AuAg2Cu2In7 (P2, monoclinic)
functional: r2SCAN
E_f: -0.02 eV per atom